{"formula": "(100) tetragonal MgPt5Ag2 surface", "sg": "I4/mmm", "case": "3.9 Å thick", "xc": "DFT (r2SCAN)", "γ_surf [J/m²]": 1.8}
{"formula": "cubic MgY3C", "sg": "Pm-3m", "case": "neutral missing C atom, supercell size: 40 atoms, reference: pure elements", "xc": "DFT (LDA)", "defect formation energy [eV]": 0.9}
{"formula": "orthorhombic CeAgSi2", "sg": "Cmcm", "xc": "PET-OMat-S (machine-learned potential)", "mean atomic volume [Å³ per atom]": 19}
{"formula": "tetragonal MgAuZn2", "sg": "I-4m2", "xc": "hybrid DFT (HSE06)", "remark": "doubtful: it includes the strain energy of another functional's geometry", "formation enthalpy [eV per atom]": -0.3}
{"formula": "Cu3VSe2Te2", "sg": "Cmm2", "case": "neutral Cu vacancy (site 1 of 2), 32-atom cell", "xc": "hybrid DFT (HSE06)", "calculated widest gap in the density of states around E_F [eV]": 1.160, "calculated energy gap between occupied and unoccupied states [eV]": 0.000}
{"formula": "(11-20) rhombohedral FrCrSe2 surface", "sg": "R-3m", "case": "7.7 Å thick", "xc": "DFT (r2SCAN)", "electron affinity [eV]": 2.8}
{"formula": "(11-20) PbSb2O6-type MnSb2O6 surface", "case": "5.2 Å thick", "xc": "DFT-PBEsol", "remark": "doubtful", "γ_surf [J/m²]": 0.9}
{"formula": "(10-11) trigonal SrMg2P2O8 surface", "sg": "P-3", "case": "11.8 Å thick", "xc": "hybrid DFT (HSE06)", "mean NN distance [Å]": 1.665, "film thickness (nucleus to nucleus) [Å]": 10.51, "minimum atomic pair distance r_min [Å]": 1.509}
{"formula": "trigonal Ti2Sn3S6Se4", "sg": "P3m1", "case": "substitutional Bi impurity at the Se site (site 1 of 4), 1/12 substitution", "xc": "MS0", "remark": "doubtful: it includes the strain energy of another functional's geometry", "substitution energy [eV]": 1.7}
{"formula": "(010) monoclinic La5Ag4 surface", "sg": "C2/m", "case": "6.0 Å thick", "xc": "r²SCAN+D3(BJ)+SOC", "remark": "doubtful: it includes the strain energy of another functional's geometry", "γ_surf [J/m²]": 1.0}
{"formula": "rhombohedral V3Mo4", "sg": "R-3", "case": "substitutional Hf impurity at the Mo site (next to 2 Mo and 6 V), 1/16 substitution", "xc": "r²SCAN+SOC", "substitution energy [eV]": 0.8}
{"formula": "(101) tetragonal Ta5W4Al surface", "sg": "P4/mmm", "case": "9.6 Å thick", "xc": "DFT (r2SCAN)", "electron work function [eV]": 4.0}
{"formula": "(10-10) trigonal MgCd2Zn3S6 surface", "sg": "P31m", "case": "5.9 Å thick", "xc": "MACE-MPA-0 (machine-learned potential)", "γ_surf [J/m²]": 0.3}
{"formula": "YGeBi", "sg": "Cmcm", "case": "(001) surface, 10.4 Å film", "xc": "r²SCAN+rVV10+SOC", "remark": "doubtful: it includes the strain energy of another functional's geometry", "γ_surf [J/m²]": 0.8}
{"formula": "orthorhombic Ni3PdCu", "sg": "Cmcm", "xc": "EAM (force field)", "polycrystalline shear modulus in the Voigt-Reuss-Hill approximation [GPa]": 58.46, "VRH Young's modulus [GPa]": 154.0, "frequency of the highest optical mode at Γ in the computed cell [cm-1]": 280.3, "mixing energy relative to Pd4Cu and Ni4Cu in the I4/mmm structure [meV per atom]": 43.83, "Poisson's ratio ν_H in the Hill approximation": 0.317, "polycrystalline longitudinal sound velocity [km/s]": 4.772}
{"formula": "tetragonal MgAg2TiS4", "sg": "I-4", "xc": "DFT (r2SCAN)", "single-crystal elastic constant C33 [GPa]": 70.45, "single-crystal elastic constant C44 [GPa]": 15.47, "Poisson's ratio ν_H in the Hill approximation": 0.402, "polycrystalline longitudinal sound velocity [km/s]": 4.517, "transverse elastic wave velocity in the polycrystal [km/s]": 1.832, "Θ_D (elastic) [K]": 218.2}
{"formula": "NaLiTe", "sg": "P4/nmm", "case": "(100) surface, 11.2 Å film", "xc": "DFT-PBEsol", "electron affinity [eV]": 2.8}
{"formula": "orthorhombic ordered Hf0.25Zr0.5Ti0.25Si2", "sg": "Amm2", "xc": "hybrid DFT (HSE06)", "density of states within about 0.4 eV of the Fermi energy [states/eV per atom]": 0.213}
{"formula": "(001) orthorhombic Sc3As2S surface", "sg": "Immm", "case": "11.3 Å thick", "xc": "hybrid DFT (HSE06)", "calculated energy band gap [eV]": 0.0}
{"formula": "tetragonal SnO", "case": "substitutional Co impurity at the Sn site, 1/16 substitution", "xc": "PBEsol+DMFT", "largest screened d-shell local moment in the paramagnetic phase [μB]": 2.873, "maximum short-time (τ = 0) d-shell moment [μB]": 2.907}
{"formula": "Li3Al2GaO6", "sg": "Cm", "xc": "RPA@r²SCAN", "formation enthalpy [eV per atom]": -2.5}
{"formula": "monoclinic TaPtSe3Te", "sg": "Cm", "xc": "rVV10", "density of states within about 0.2 eV of the Fermi energy [states/eV per atom]": 0.587}
{"formula": "tetragonal TaVAl6", "sg": "P4/mmm", "xc": "mBEEF", "density of states within about 0.4 eV of the Fermi energy [states/eV per atom]": 0.193}
{"formula": "orthorhombic AuAg4Ga", "sg": "Amm2", "xc": "DFT (r2SCAN)", "density of states within about 0.4 eV of the Fermi energy [states/eV per atom]": 0.253}